* η′-Cu$_{6}$Sn$_{5}$: r2SCAN meta-GGA r²SCAN ΔE$_{ads}$(S) -1.288 eV
* orthorhombic HoRhZn (No. 62), (100) face, slab: large: r2SCAN meta-GGA r²SCAN ΔE$_{ads}$(S) -2.393 eV
* tetragonal AlPb$_{2}$Ti$_{5}$ (No. 140), (110) face: r2SCAN meta-GGA r²SCAN ΔE$_{ads}$(S) -3.98 eV
* orthorhombic Cu$_{2}$NiO$_{3}$ (No. 59), (100) face, slab: large: r2SCAN meta-GGA r²SCAN ΔE$_{ads}$(S) 0.11 eV
* D019 Fe$_{3}$Ga, (0001) face, slab: large: r2SCAN meta-GGA r²SCAN ΔE$_{ads}$(S) -2.01 eV
* La2MgSi2 (P4/mbm): r2SCAN meta-GGA (remark: −3.38 eV on another face) r²SCAN ΔE$_{ads}$(S) -2.76 eV
* CdCu$_{2}$ Laves phase (No. 194), (10$\bar{1}$0) face: r2SCAN meta-GGA r²SCAN ΔE$_{ads}$(S) -1.531 eV
* LaTaSi3 (P63/mmc): r2SCAN meta-GGA (remark: −2.91 eV on another face) r²SCAN ΔE$_{ads}$(S) -1.90 eV
* orthorhombic LiN$_{3}$V$_{2}$ (No. 63), (010) face, slab: large: r2SCAN meta-GGA r²SCAN ΔE$_{ads}$(S) -0.59 eV
* orthorhombic FeMo$_{3}$Ta$_{4}$ (No. 47), (112) face, slab: large: r2SCAN meta-GGA r²SCAN ΔE$_{ads}$(S) -3.37 eV
* NaCu2O2 (Pnma), (210) surface, slab: large: r2SCAN meta-GGA r²SCAN ΔE$_{ads}$(S) 0.35 eV
* hexagonal Cu$_{9}$Mg$_{2}$Y (No. 194): r2SCAN meta-GGA r²SCAN ΔE$_{ads}$(S) -3.179 eV
* rhombohedral Mg$_{3}$MnNi$_{8}$ (No. 160), (0001) face, slab: large: r2SCAN meta-GGA r²SCAN ΔE$_{ads}$(S) -2.56 eV
* hexagonal GaPtTi (No. 194), (11$\bar{2}$0) face, slab: large: r2SCAN meta-GGA r²SCAN ΔE$_{ads}$(S) -2.553 eV
* hexagonal Al$_{3}$Nb$_{2}$Pd (No. 194), (10$\bar{1}$0) face, slab: large: r2SCAN meta-GGA r²SCAN ΔE$_{ads}$(S) -3.07 eV